| formula | case | method | remark | ⁶⁷Zn quadrupolar coupling constant C_Q [MHz] |
|---|---|---|---|---|
| reduced-density amorphous InGaZnO₄ (ρ = 4.75 g cm⁻³) | Zn atom (bonded to 3 O at 1.89 to 1.96 Å), defect-free, quenched sample 2 | HSE06 on r2SCAN geometries | such values missed their lab check; a learned potential made the glass | 50.7 |